Simulation summary

* gallium nitride, vacancy–Ge defect pair (V_Ga–Ge_Ga), charge -1, spin 1/2, about Cs symmetry, nucleus: Ga with 4 N at 1.95 to 1.96 Å, 2.94 Å from the atom with the most spin: HSE06 hybrid DFT (remark: the isotropic part lacks core polarization) smallest-magnitude principal value of the ⁶⁹Ga hyperfine tensor -6.60 MHz, middle principal value of A(⁶⁹Ga) by magnitude -7.53 MHz, ⁶⁹Ga A-tensor eigenvalue of largest magnitude -7.55 MHz
* β-gallium oxide, Ni on the Ga site, charge -1, spin 1, on the Ga site with 6 O at a mean 2.00 Å, about Cs symmetry, nucleus: Ga with 4 O at 1.80 to 1.88 Å, 3.35 Å from the atom with the most spin, mean of 2 alike: HSE06 hybrid DFT (remark: the isotropic part lacks core polarization) smallest-magnitude principal value of the ⁶⁹Ga hyperfine tensor 5.99 MHz, middle principal value of A(⁶⁹Ga) by magnitude 6.92 MHz, ⁶⁹Ga A-tensor eigenvalue of largest magnitude 8.31 MHz